DFT results

r²SCAN run on Hf6Al3CN2 [C2/m] finished: near-Fermi-level density of states (DOS, window half-width ≈ 0.4 eV) = 0.291 states/eV per atom, maximum phonon frequency at Γ (simulation cell) = 637.3 1/cm
LDA run on Pd4BaO8 [R-3m], lattice fixed to that of BaNi4O8 (remark: doubtful: a missing or small moment may come from starting with too little spin, or none) finished: near-Fermi-level density of states (DOS, window half-width ≈ 0.4 eV) = 0.592 states/eV per atom
r²SCAN+rVV10 run on HfZrZnIn [I4/mmm] finished: near-Fermi-level density of states (DOS, window half-width ≈ 0.4 eV) = 0.735 states/eV per atom, energy of mixing ΔE_mix (reference states: Zr2ZnIn and Hf2ZnIn, both in space group P4/mmm) = -2.707 meV/atom
HSE06 run on Ta4SiC [P2/m] finished: near-Fermi-level density of states (DOS, window half-width ≈ 0.4 eV) = 0.306 states/eV per atom, maximum phonon frequency at Γ (simulation cell) = 627.9 1/cm, energy of mixing ΔE_mix (reference states: Ta2C and Ta2Si, both in space group P-3m1) = 191.8 meV/atom
r²SCAN+D3(BJ) run on cupric oxide [P3m1] (remark: doubtful: a missing or small moment may come from starting with too little spin, or none) finished: near-Fermi-level density of states (DOS, window half-width ≈ 0.4 eV) = 1.076 states/eV per atom
LDA run on CuPd4 [Fmmm] finished: near-Fermi-level density of states (DOS, window half-width ≈ 0.4 eV) = 1.454 states/eV per atom
PBEsol run on MoVN2 [P312] finished: near-Fermi-level density of states (DOS, window half-width ≈ 0.4 eV) = 0.458 states/eV per atom, G_VRH = 230.6 GPa, modulus of elasticity (Hill average) = 571.5 GPa, elastic stiffness constant C11 = 578.9 GPa, elastic stiffness constant C12 = 239.3 GPa, elastic stiffness constant C13 = 208.8 GPa
HSEsol+SOC run on Ga2Al4N5P [P3m1], +2.25% biaxial strain in the (11-20) plane, other dimensions held finished: near-Fermi-level density of states (DOS, window half-width ≈ 0.4 eV) = 0.034 states/eV per atom, strain energy = 15.26 meV/atom, direction-averaged in-plane stress σip (positive for tension) = 8.888 GPa
PBEsol run on CoNiZr4 [I422] finished: near-Fermi-level density of states (DOS, window half-width ≈ 0.4 eV) = 1.171 states/eV per atom, maximum phonon frequency at Γ (simulation cell) = 216.7 1/cm
LDA run on Pt6Fe3ScZr2 [C2/m] finished: near-Fermi-level density of states (DOS, window half-width ≈ 0.4 eV) = 0.756 states/eV per atom, electron spin polarization in an energy window around EF = -78.89 %, maximum local spin moment = 2.284 μ_B
TASK run on Fe2As2O7 [C2/m] finished: near-Fermi-level density of states (DOS, window half-width ≈ 0.4 eV) = 0.233 states/eV per atom, electron spin polarization in an energy window around EF = -91.84 %, maximum local spin moment = 3.818 μ_B
LDA run on Co4ZrTaSi4 [Cmmm] finished: near-Fermi-level density of states (DOS, window half-width ≈ 0.4 eV) = 0.573 states/eV per atom